{"formula": "CaSrHfTiO6", "sg": "Pmm2", "xc": "PW91", "atomic volume [Å³/atom]": 13.3}